Formula, Symmetry, System, Method, Result
ScHf2Zn9(100) surface, C2/m, 4.2 Å film, hybrid DFT (HSE06), density of states within about 0.2 eV of the Fermi energy 0.659 states/eV per atom
TaRhGe(010) surface, Pnma, 7.7 Å film, DFT-PBEsol, WF 4.75 eV
TiWMoAl, F-43m, "neutral W vacancy, 32-atom cell", hybrid DFT (HSE06), density of states within about 0.4 eV of the Fermi energy 0.566 states/eV per atom
PbC2N2S2, C2/c, "V(N)^{0} defect, 28-atom cell", hybrid DFT (HSE06), calculated largest spacing between adjacent energy levels near the Fermi level 1.390 eV; calculated ε(lowest unoccupied) − ε(highest occupied) 1.390 eV; M_tot per cell 1 Bohr magnetons; largest atomic spin magnetic moment 0.171 Bohr magnetons